Compound  Symmetry  Method  Elastic shear modulus [GPa]  Young's modulus (Y) [GPa]
orthorhombic ordered CdSn0.5Si0.5N2  Pmn21  r²SCAN  65  172
AlB2-type yttrium diboride  -  r²SCAN+rVV10  160  365
triclinic Ta8Nb3W2  P-1  r²SCAN  65  177
ZrAuIn  P-62m  r²SCAN+rVV10  45  122
trigonal Sc15MoC8  P3m1  r²SCAN  37  97
orthorhombic Pt2TiSi  Cmcm  r²SCAN  76  204
monoclinic MgNi7Al16O32  Cm  r²SCAN+U  59  160
monoclinic Ca2Ge3O8  C2/m  PBEsol  61  161